wurtzite AlN (space group P63mc, No. 186), Ni dopant on an Al site, charge 0, spin 3/2, about C3v symmetry, nucleus: Al with 4 N at 1.89 to 1.90 Å, 3.07 Å from the atom with the most spin, mean of 3 alike
functional: DD-PBE0 on HSE06 geometries
quadrupole coupling eQVzz/h of ²⁷Al: 1.80 MHz
net spin on the atom (in its Voronoi cell): 0.006 electrons